Y₃La (P-6m2), using the LaSc₃ cell parameters / HSEsol (remark: doubtful: the k-mesh, or the interpolation on it, may be too coarse) / average DOS within approximately ±0.2 eV of the Fermi level: 1.290 states/eV per atom / Fermi velocity averaged over the Fermi surface: 2.618 10⁵ m/s
Cr₇Mn (I4/mmm) / r2SCAN+rVV10 (remark: doubtful) / average DOS within approximately ±0.2 eV of the Fermi level: 0.373 states/eV per atom / spin polarization P close to the Fermi level: 61.25 % / largest atomic spin magnetic moment: 3.416 μ_B
SbB3As4 (P-4m2) / PBEsol / average DOS within approximately ±0.2 eV of the Fermi level: 0.225 states/eV per atom
Si₂Ge₃C (Imm2), under 5 GPa / GFN1-xTB (tight binding) / average DOS within approximately ±0.2 eV of the Fermi level: 0.033 states/eV per atom
NbNi2 (Cmcm), +1.6% biaxial strain in the (001) plane, other dimensions held / LDA / average DOS within approximately ±0.2 eV of the Fermi level: 0.789 states/eV per atom
Al₄PNSb₂ (Amm2) / HSE06 / average DOS within approximately ±0.2 eV of the Fermi level: 0.151 states/eV per atom
AlGaNbTi (Pmmm), under biaxial strain of -1% in the (100) plane / r²SCAN / average DOS within approximately ±0.2 eV of the Fermi level: 0.502 states/eV per atom / Fermi velocity averaged over the Fermi surface: 5.234 10⁵ m/s / elastic strain energy: 1.034 meV atom⁻¹ / average in-plane stress (σ_xx + σ_yy)/2 (tensile > 0): -1.522 GPa
GaTe (R-3m) / rev-vdW-DF2 / average DOS within approximately ±0.2 eV of the Fermi level: 0.033 states/eV per atom